First-principles data

r²SCAN run on ZrSi2 (Cmcm), off-center H on Si's site, the 4c Si site whose nearest neighbor is Si at 2.39 Å (remark: another form has nearly the same energy) finished: relaxation volume (216-site supercell) = -4.2 Å³, distance from the defect atom to the nearest Zr atom = 2.04 Å, displacement of the H defect atom from the center of its site = 1.00 Å, Bader charge of the H defect atom = -0.50 e
HSE06 run on alpha-Al2O3 (R-3c), Ru on Al's site, in its lowest form at each charge (remark: not checked against measurements) finished: relaxation volume (charge +1, Fermi level at the valence band top) = 5.9 Å³, relaxation volume (charge +1, Fermi level at the conduction band bottom) = 14.2 Å³
r²SCAN run on elemental silicon (Si), B–H complex (B_Si–H_i), minimum-energy configuration at every charge state finished: relaxation volume (charge 0) = -6.9 Å³, slope of the formation energy with tensile biaxial strain in the (001) plane (charge 0) = 53 meV/%, slope of the formation energy with tensile strain under uniaxial stress along [110] (charge 0, minimum over orientations) = 4 meV/%, slope of the formation energy with tensile strain under uniaxial stress along [110] (charge 0, maximum over orientations) = 46 meV/%
r²SCAN run on bixbyite diindium trioxide, Mn interstitial (Mn_i), ground-state configuration along the migration path (remark: not checked against measurements) finished: relaxation volume (charge +2, Fermi level at the valence band top) = 10.6 Å³, relaxation volume (charge +2, Fermi level at the conduction band bottom) = 21.4 Å³
HSE06 run on magnesium monoxide (MgO), Zn interstitial (Zn_i), ground-state configuration along the migration path (remark: not checked against measurements) finished: relaxation volume (charge +2, Fermi level at the valence band top) = 23.9 Å³, relaxation volume (charge +2, Fermi level at the conduction band bottom) = 44.6 Å³
HSE06 run on polar orthorhombic hafnium(IV) oxide (Pca2_1), vacancy–H complex (V_O–H_i), minimum-energy configuration at every charge state (remark: not checked against measurements) finished: relaxation volume (charge -3, Fermi level at the valence band top) = 7.0 Å³, relaxation volume (charge -3, Fermi level at the conduction band bottom) = 2.8 Å³, slope of the formation energy with tensile biaxial strain in the (001) plane (charge -3, Fermi level at the valence band top) = -33 meV/%, slope of the formation energy with tensile strain under uniaxial stress along [100] (charge -3, Fermi level at the valence band top) = 63 meV/%
r²SCAN run on monoclinic zirconium(IV) oxide, Mg–vacancy complex (Mg_Zr–V_O), minimum-energy configuration at every charge state (remark: not checked against measurements) finished: relaxation volume (charge 0) = -1.0 Å³, slope of the formation energy with tensile biaxial strain in the (001) plane (charge 0) = 56 meV/%, slope of the formation energy with tensile strain under uniaxial stress along [100] (charge 0) = -22 meV/%
r²SCAN run on titanium(III) nitride (TiN), F–vacancy complex (F_N–V_N), ground-state configuration along the migration path (remark: a rival form or path lies close; not checked against measurements) finished: relaxation volume = 3.7 Å³
HSE06 run on aluminium nitride (AlN), Ge–Si complex (Ge_Al–Si_Al), minimum-energy configuration at every charge state (remark: not checked against measurements) finished: relaxation volume (charge -2, Fermi level at the valence band top) = 11.6 Å³, relaxation volume (charge -2, Fermi level at the conduction band bottom) = -2.4 Å³, slope of the formation energy with tensile biaxial strain in the (001) plane (charge -2, Fermi level at the valence band top) = -279 meV/%, slope of the formation energy with tensile strain under uniaxial stress along [100] (charge -2, Fermi level at the valence band top, minimum over orientations) = -110 meV/%, slope of the formation energy with tensile strain under uniaxial stress along [100] (charge -2, Fermi level at the valence band top, maximum over orientations) = -76 meV/%
DD-r²SCAN run on sphalerite (zinc monosulfide), H–H complex (H_i–H_i), minimum-energy configuration at every charge state (remark: not checked against measurements) finished: relaxation volume (charge 0) = 6.7 Å³, slope of the formation energy with tensile biaxial strain in the (001) plane (charge 0, minimum over orientations) = -35 meV/%, slope of the formation energy with tensile biaxial strain in the (001) plane (charge 0, maximum over orientations) = -23 meV/%, slope of the formation energy with tensile strain under uniaxial stress along [110] (charge 0, minimum over orientations) = -18 meV/%, slope of the formation energy with tensile strain under uniaxial stress along [110] (charge 0, maximum over orientations) = -12 meV/%
HSE06 run on β-gallium sesquioxide (C2/m), Li–Li complex (Li_Ga–Li_Ga), minimum-energy configuration at every charge state (remark: the pair may not be bound; not checked against measurements) finished: relaxation volume (charge -3, Fermi level at the valence band top) = 5.8 Å³, relaxation volume (charge -3, Fermi level at the conduction band bottom) = -16.5 Å³
r²SCAN run on 4H-carborundum (P6_3mc), Te–vacancy complex (Te_Si–V_Si), ground-state configuration along the migration path (remark: not checked against measurements) finished: relaxation volume (charge -2, Fermi level at the valence band top) = 5.7 Å³, relaxation volume (charge -2, Fermi level at the conduction band bottom) = 5.0 Å³
HSEsol run on zirconium(IV) silicate (ZrSiO4) (I4_1/amd), La dopant on a Zr site (La_Zr), minimum-energy configuration at every charge state (remark: not checked against measurements) finished: relaxation volume (charge +1, Fermi level at the valence band top) = 17.9 Å³, relaxation volume (charge +1, Fermi level at the conduction band bottom) = 21.9 Å³
DD-r²SCAN run on wurtzite beryllium monoxide (P6_3mc), B dopant on a Be site (B_Be), minimum-energy configuration at every charge state (remark: not checked against measurements) finished: relaxation volume (charge -3, Fermi level at the valence band top) = 19.7 Å³, relaxation volume (charge -3, Fermi level at the conduction band bottom) = -4.7 Å³, slope of the formation energy with tensile biaxial strain in the (001) plane (charge -3, Fermi level at the valence band top) = -632 meV/%, slope of the formation energy with tensile strain under uniaxial stress along [100] (charge -3, Fermi level at the valence band top, minimum over orientations) = -335 meV/%, slope of the formation energy with tensile strain under uniaxial stress along [100] (charge -3, Fermi level at the valence band top, maximum over orientations) = -113 meV/%
r²SCAN run on CaF2-type cobalt disilicide, Cr dopant on a Co site (Cr_Co) (remark: not checked against measurements) finished: relaxation volume = 7.3 Å³, local moment on the solute = 2.1 μB, change in the total moment from the defect = 2.6 μB, slope of the formation energy with tensile biaxial strain in the (001) plane (minimum over orientations) = -187 meV/%, slope of the formation energy with tensile biaxial strain in the (001) plane (maximum over orientations) = -14 meV/%, slope of the formation energy with tensile strain under uniaxial stress along [100] (minimum over orientations) = -59 meV/%
RPBE run on elemental ruthenium (Ru), Sc at a substitutional site (Sc_Ru) (remark: the same calculation in PBEsol missed its lab check) finished: relaxation volume = 5.3 Å³, slope of the formation energy with tensile biaxial strain in the (001) plane = -100 meV/%, slope of the formation energy with tensile strain under uniaxial stress along [100] = -37 meV/%